DFT results

When the band of the umbrella of CH3 bonded to Si (9 modes per cell) on CH3/Si(111) at 1 ML coverage (one CH3 atop each surface Si) (lateral cell size 1.2 nm²) is calculated with PBEsol (remark: not checked against measurements; rough, from few k-points), the infrared intensity (per cell, summed over both in-plane directions) is 0.2 km/mol.